First-principles data

When the reaction O-H* + Ru(tmm)(CO)3 → O-Ru(CO)3(tmm·H)* (Ru(tmm)(CO)3 = tricarbonyl(trimethylenemethane)ruthenium) at a full inhibitor layer of tris(dimethylamino)(methyl)silane (bound by SiMe(NMe2)3 + H* → SiC5H15N2* + C2H7N; 0.7 per nm²) on methylated a-SiO₂ (SiOCH model) with 2.8 Si-CH₃ and 1.4 OH per nm² (10 Pa gas pressure, 1.45 nm² cell) is calculated with transition-state theory on optB88-vdW//r²SCAN+rVV10 (remark: not checked against measurements; one patch of a glass that a learned potential made; the product can fall back, so it assumes a further step that takes 1 s; the slab may have a lower form; with estimated vibrations), the log10(net TOF / s⁻¹) at 150 °C, without competing reactions is -16.2, the log10(net TOF / s⁻¹) at 250 °C, without competing reactions is -15.7 and the log10(net TOF / s⁻¹) at 350 °C, without competing reactions is -15.4.
When gaseous Zr(OMe)2 (name: dimethoxozirconium) is calculated with ωB97M-V//ωB97X-D3(BJ) (remark: not checked against measurements), the vertical electron detachment energy of the anion is 0.77 eV.
We ran PBEsol on HSE06 geometries on interstitial Fe in wurtzite GaN [P63mc] (charge +1, spin 3/2, about C3v symmetry, nucleus: Ga with 4 N at 1.94 to 1.95 Å, 3.83 Å from the atom with the most spin, mean of 3 alike) (remark: the isotropic part lacks core polarization) and found that its Fermi contact term for ⁶⁹Ga is -0.89 MHz and its anisotropic part (A∥ − a_iso)/2 of the ⁶⁹Ga hyperfine interaction is 0.43 MHz.
We ran r²SCAN+rVV10 on Mo adatom on free-standing 1H-WSe₂ monolayer with a WSe_3 vacancy cut from the upper face, one W removed with three of its Se neighbours (deposited from above, final relaxed position) (remark: this method missed its lab check) and found that its Δz from the sheet mid-plane (positive upward) is 0.25 Å.
We ran rev-vdW-DF2 on Si on an outer site of N in free-standing monolayer WSi2N4 (remark: depends on the cell's size; not checked against measurements) and found that its formation energy when neutral (from diamond-structure Si and N2 gas) is 4.79 eV.
When vacancy-mediated gold diffusion in cubic HfN [Fm3̄m, No. 225] (substituting for N, as a complex with a vacant N site) is calculated with PBEsol on r²SCAN geometries (remark: not checked against measurements), the binding energy of the solute–vacancy pair (positive values mean binding) is 0.14 eV.
When SiCl₄/W(110), clean surface (molecular adsorption, coverage 0.88 nm⁻²) is calculated with rev-vdW-DF2 (remark: the same calculation in r2SCAN+rVV10 missed its lab check; at best metastable, as a reacted form is lower in r2SCAN+rVV10), the binding energy to the surface (negative if bound) is -0.59 eV.
When a Ga atom (bonded to 4 O and 1 H; to 5 O without the defect; 1.98 Å from the defect) at an O vacancy holding one H (charge +1; as H on metal; the missing O was bonded to 2 In and 2 Ga; nearest metals Ga at 1.8 Å, Ga at 2.1 Å, In at 2.5 Å, In at 2.5 Å and Zn at 3.2 Å) in amorphous In-Ga-Zn-O (In:Ga:Zn = 4:2:3) is calculated with DFT (r2SCAN) (remark: such values missed their lab check; a learned potential made the glass), the ⁷¹Ga NMR quadrupolar coupling parameter C_Q is 21.8 MHz and the asymmetry parameter η of the electric field gradient tensor is 0.73.
We ran rev-vdW-DF2 on an ordered monolayer of the carboxylic acid C5H10O2 (R-COOH → RCOO* + H*, R = butyl, H* on a surface anion) on pristine α-Al₂O₃(0001) (areal density 5.11 nm⁻², 1-molecule supercell) (remark: this kind of calculation missed its lab check; such changes were mostly too negative) and found that its surface-dipole contribution to the work function change on coating (vacuum-level step, no band bending) is -0.37 eV.
When one H atom captured by the Si monovacancy in orthorhombic TiSi [Pnma, No. 62] is calculated with RPBE on rescaled r²SCAN geometries (remark: not checked against measurements), the base-10 logarithm of the number of vacancies per host atom needed to bind half of the hydrogen atoms at 100 °C is -14.7, the base-10 logarithm of the number of vacancies per host atom needed to bind half of the hydrogen atoms at 400 °C is -8.3 and the base-10 logarithm of the number of vacancies per host atom needed to bind half of the hydrogen atoms at 800 °C is -5.3.
When the gas-phase dissociative electron attachment e⁻ + MoO2I2 → MoO2I + I⁻ is calculated with ωB97M-V//ωB97X-D3(BJ) (remark: not checked against measurements), the 0 K thermochemical limit for the reaction is -0.27 eV.
We ran RPBE on a supported Mo_6 cluster on bare TiN(111), Ti-terminated (lowest-energy structure found, unreacted with the surface) (remark: the same calculation in r2SCAN+rVV10 missed its lab check; a larger cell may hold a lower, longer shape; the slab's magnetism may be an artefact) and found that its formation energy per atom relative to the bulk metal is 0.77 eV, its cluster binding energy per atom with respect to atoms in vacuum (> 0 if bound) is 4.88 eV, its E_4 + E_2 − EN (adsorbed clusters, N the total number of atoms) is 0.74 eV and its E_3 + E_3 − EN (adsorbed clusters, N the total number of atoms) is 1.22 eV.
When CoH(tmeda)Cl adsorbed on Al/Co-terminated CoAl(110) (tmeda: tetramethylethylenediamine) is calculated with rev-vdW-DF2 (remark: the program warned about an electronic state; some starts fell apart, so it may be short-lived), the length of the C–N bond in the adsorbed state is 1.48 Å, the d_C–C of the adsorbed species is 1.51 Å, the length of the Co–Cl bond in the adsorbed state is 2.59 Å and the length of the Co–H bond in the adsorbed state is 1.70 Å.
When the reaction O-H* + SnI4 → O-SnI3* + HI (first ligand exchange) on hydroxylated β-Ga₂O₃(010) with a terminal-OH coverage of 5.8 per nm² and a bridging-OH coverage of 5.8 per nm² (surface cell area 1.37 nm²) is calculated with ωB97M-V//r²SCAN+rVV10 (remark: r2SCAN+rVV10 missed its lab check on barriers; a higher saddle may lie on the way), the transition-state energy relative to an intermediate is 0.93 eV, the transition-state energy relative to the separated reactants is -0.62 eV, the reverse barrier height with respect to an intermediate is 0.93 eV and the overall barrier height, largest energy difference between any state and a later, higher one, counting desorption is 1.35 eV.
When an O atom (bonded to 3 In and 1 Ga; 3.42 Å from the defect) at an O vacancy (charge 0; the missing O was bonded to 3 In; nearest metals In at 1.7 Å, In at 1.9 Å, In at 2.3 Å, In at 3.1 Å and Ga at 3.3 Å) in amorphous In-Ga-Zn oxide (In:Ga:Zn = 2:1:1) is calculated with HSE06 on r²SCAN geometries (remark: such values missed their lab check; a learned potential made the glass), the oxygen-17 quadrupolar coupling C_Q is -1.46 MHz.
When CH₃O adsorbed on the (110) facet of tetragonal-phase MoSi₂ terminated by molybdenum and silicon is calculated with rev-vdW-DF2, the adsorbate net charge from Bader charge analysis is -0.49 e, the work function shift on adsorption at 1 adsorbate per 1.25 nm² is -0.17 eV and the harmonic ν_max of the adsorbate is 2968 1/cm.